gas-phase reaction Ag(hfac)(py) → Ag(hfac) + pyridine, hfac: hexafluoroacetylacetonato, py: pyridine
functional: a collision-limit estimate on ωB97M(2)//PBE0-D3(BJ)
remark: not checked against measurements
log10 of an upper bound on the high-pressure rate constant in s⁻¹ (200 °C): 4.9
log10 of an upper bound on the high-pressure rate constant in s⁻¹ (300 °C): 7.3
log10 of an upper bound on the high-pressure rate constant in s⁻¹ (400 °C): 9.0

the gas-phase reaction Hf(NMe2)3(OAc) → Hf(NMe2)3 + OAc
functional: a collision-limit estimate on ωB97M(2)//PBE0-D3(BJ)
remark: not checked against measurements; the functionals disagree widely
log10 of an upper bound on the high-pressure rate constant in s⁻¹ (200 °C): -43.5
log10 of an upper bound on the high-pressure rate constant in s⁻¹ (300 °C): -32.4
log10 of an upper bound on the high-pressure rate constant in s⁻¹ (400 °C): -24.7

gas-phase reaction Mo(CO)5(py) → Mo(CO)4(py) + CO, py: pyridine
functional: a collision-limit estimate on ωB97M-V//PBE0-D3(BJ)
remark: not checked against measurements
log10 of an upper bound on the high-pressure rate constant in s⁻¹ (200 °C): 3.1
log10 of an upper bound on the high-pressure rate constant in s⁻¹ (300 °C): 5.9
log10 of an upper bound on the high-pressure rate constant in s⁻¹ (400 °C): 7.8

gas-phase reaction GeF3 → GeF2 + F
functional: a collision-limit estimate on PBE0-D3(BJ)
remark: not checked against measurements
log10 of an upper bound on the high-pressure rate constant in s⁻¹ (200 °C): -14.2
log10 of an upper bound on the high-pressure rate constant in s⁻¹ (300 °C): -8.8
log10 of an upper bound on the high-pressure rate constant in s⁻¹ (400 °C): -5.1

gas-phase reaction CuCp(NCMe) → CuCp + MeCN, NCMe: acetonitrile
functional: a collision-limit estimate on PBE0-D3(BJ)
remark: not checked against measurements
log10 of an upper bound on the high-pressure rate constant in s⁻¹ (200 °C): 0.7
log10 of an upper bound on the high-pressure rate constant in s⁻¹ (300 °C): 3.7
log10 of an upper bound on the high-pressure rate constant in s⁻¹ (400 °C): 5.8

the gas-phase reaction MoCpH(CO)3 → MoH(CO)3 + Cp
functional: a collision-limit estimate on PBE0-D3(BJ)
remark: not checked against measurements
log10 of an upper bound on the high-pressure rate constant in s⁻¹ (200 °C): -32.4
log10 of an upper bound on the high-pressure rate constant in s⁻¹ (300 °C): -23.1
log10 of an upper bound on the high-pressure rate constant in s⁻¹ (400 °C): -16.6

gas-phase reaction SiMe3(OtBu) → SiMe3 + OtBu
functional: a collision-limit estimate on r²SCAN-D4//PBE0-D3(BJ)
remark: not checked against measurements
log10 of an upper bound on the high-pressure rate constant in s⁻¹ (200 °C): -30.9
log10 of an upper bound on the high-pressure rate constant in s⁻¹ (300 °C): -22.1
log10 of an upper bound on the high-pressure rate constant in s⁻¹ (400 °C): -15.9

gas-phase reaction AlH2(NMe2) → AlH2 + NMe2
functional: a collision-limit estimate on ωB97M(2)//PBE0-D3(BJ)
remark: not checked against measurements
log10 of an upper bound on the high-pressure rate constant in s⁻¹ (200 °C): -25.6
log10 of an upper bound on the high-pressure rate constant in s⁻¹ (300 °C): -17.8
log10 of an upper bound on the high-pressure rate constant in s⁻¹ (400 °C): -12.4